DFT results

We ran GGA-PBEsol on CsLaHgBr6 (No. 149) (at 1 GPa) and found that its volume is 37.6 Å³ per atom.
When ordered CdSe0.75Te0.25 (No. 160) is calculated with optB88-vdW, the volume is 31.0 Å³ per atom.
We ran PET-OMAD-S (machine-learned potential) on Al2TeSe4 (No. 87) and found that its volume is 25.0 Å³ per atom.
When Ca3InPd4 (Im-3m) is calculated with DFT-LDA, the volume is 18.6 Å³ per atom.
We ran r²SCAN on TaVCSi (No. 164) and found that its volume is 12.5 Å³ per atom.
We ran WC on Al2Se2Te (No. 71) and found that its volume is 23.6 Å³ per atom.
We ran MACE-MPA-0 (machine-learned potential) on Y2InTaO7 (No. 40) and found that its volume is 13.4 Å³ per atom.
When monochlorosilane (No. 36) (at 4 GPa) is calculated with HSE06+D3, the volume is 12.6 Å³ per atom.
When Rb2K2BeAsP (No. 160) is calculated with GGA-PBEsol, the volume is 34.4 Å³ per atom.
When TaGe (I41md) is calculated with HISS, the volume is 17.5 Å³ per atom.
When MgAl2GeN4 (No. 121) (+1.5% biaxial strain in the (100) plane) is calculated with AM05, the volume is 11.3 Å³ per atom.
When ScAuCu (No. 63) is calculated with N12, the volume is 17.1 Å³ per atom.